First-principles data

| Crystal | System | Method | Result |
|---|---|---|---|
| layered hexagonal phase of AlN containing calcium at 16.7% and hafnium at 16.7% of the cation sites, constrained to stay flat | Al₃₂Ca₈Hf₈N₄₈ SQS supercell, one configuration, coherent with wurtzite (0001) at 0% biaxial strain | r2SCAN+rVV10 | average effective coordination number of Al 3.4; mean bond length around Al 1.855 Å; average effective coordination number of Ca 4.5; mean bond length around Ca 2.208 Å; average effective coordination number of Hf 4.2; mean bond length around Hf 2.044 Å |
| Al-doped antipolar orthorhombic Pbca HfO₂ with 12.5% Al on the cation sites and 3.12% charge-compensating O vacancies on the O sites | on a (111) polar-phase template at 0% epitaxial strain, in its own energetically favored orientation, one Hf₂₈Al₄O₆₂ quasirandom configuration | r2SCAN+rVV10 | average effective coordination number of Al 5.3; mean bond length around Al 1.947 Å; average effective coordination number of Hf 6.6; mean bond length around Hf 2.126 Å; average effective coordination number of O 3.3; mean bond length around O 2.099 Å |
| zb-Al₀.₇₅Sc₀.₂₅N:Zn,Si with Zn on 4.17% and Si on 4.17% of cation sites | zero external stress, random alloy modelled by one Al₃₂Sc₁₂Si₂Zn₂N₄₈ SQS | r2SCAN+rVV10 | average effective coordination number of Al 4.0; mean bond length around Al 1.905 Å; average effective coordination number of Sc 4.0; mean bond length around Sc 2.060 Å; average effective coordination number of Zn 4.0; mean bond length around Zn 2.020 Å |
| layered hexagonal phase of AlN containing calcium at 25% and germanium at 25% of the cation sites, constrained to stay flat | zero external stress, random alloy modelled by one Al₂₄Ca₁₂Ge₁₂N₄₈ SQS | r2SCAN+rVV10 | average effective coordination number of Al 4.2; mean bond length around Al 1.957 Å; average effective coordination number of Ca 4.8; mean bond length around Ca 2.282 Å; average effective coordination number of Ge 3.8; mean bond length around Ge 1.911 Å |
| layered hexagonal phase of AlN containing strontium at 12.5% and titanium at 12.5% of the cation sites, constrained to stay flat | zero external stress, random alloy modelled by one Al₃₆Sr₆Ti₆N₄₈ SQS | r2SCAN+rVV10 | average effective coordination number of Al 4.5; mean bond length around Al 1.965 Å; average effective coordination number of Ti 4.5; mean bond length around Ti 1.994 Å; average effective coordination number of Sr 4.9; mean bond length around Sr 2.390 Å |
| AlN:Y (8.33 cat%), layered hexagonal structure with the layers fixed flat | Al₄₄Y₄N₄₈ SQS supercell, one configuration, coherent with wurtzite (0001) at +3% biaxial strain | r2SCAN+rVV10 | average effective coordination number of Al 4.0; mean bond length around Al 1.903 Å; average effective coordination number of Y 4.8; mean bond length around Y 2.179 Å; average effective coordination number of N 3.9; mean bond length around N 1.911 Å |
| Al,Cl-codoped polar orthorhombic Hf₀.₅Zr₀.₅O₂ (Pca2₁) with Al on 6.25% of cation sites and Cl on 3.12% of anion sites | zero external stress, random alloy modelled by one Hf₁₅Zr₁₅Al₂O₆₂Cl₂ SQS | r2SCAN+rVV10 | average effective coordination number of Al 5.3; mean bond length around Al 1.926 Å; average effective coordination number of Hf 6.5; mean bond length around Hf 2.125 Å; average effective coordination number of Zr 6.4; mean bond length around Zr 2.138 Å |
| antipolar orthorhombic (Pbca) Hf0.25Zr0.75O2 with Al on 12.5% of the cation sites and compensating vacancies on 3.12% of the O sites | stress-free, one quasi-random Zr21Hf7Al4O62 cell | r2SCAN+rVV10 | average effective coordination number of Al 5.1; mean bond length around Al 1.900 Å; average effective coordination number of Zr 6.6; mean bond length around Zr 2.146 Å; average effective coordination number of Hf 6.6; mean bond length around Hf 2.113 Å |
| Y-alloyed layered hexagonal AlN (buckling fixed at zero) with an overall Y cation fraction of 16.7% and doped and undoped layers alternating along the c axis | σ = 0, Al₄₀Y₈N₄₈ supercell | r2SCAN+rVV10 | average effective coordination number of Al 4.3; mean bond length around Al 1.974 Å; average effective coordination number of Y 4.8; mean bond length around Y 2.183 Å; average effective coordination number of N 4.2; mean bond length around N 1.995 Å |
| zinc blende AlN with Ga on 8.33% of the cation sites and Lu on 8.33% of the cation sites | stress-free, one quasi-random Al40Ga4Lu4N48 cell | r2SCAN+rVV10 | average effective coordination number of Al 4.0; mean bond length around Al 1.899 Å; average effective coordination number of Lu 4.0; mean bond length around Lu 2.129 Å; average effective coordination number of Ga 4.0; mean bond length around Ga 1.957 Å |